crystal	case	theory	remark	reaction energy at infinite separation of the adsorbed species [eV]
CH2C(CH)O + O → CH2C(C)O + OH reaction with all species adsorbed on Ru(0001)	-	r²SCAN+rVV10//rev-vdW-DF2	not checked against measurements	0.48
the reaction Mo(PhEt)* + O* → Mo(cyclo[C(CHCH3)CHCHCHCHCH])* + OH* on Mo(111)	PhEt: ethylbenzene	optB88-vdW//rev-vdW-DF2	this method puts whole depositions too far uphill	0.36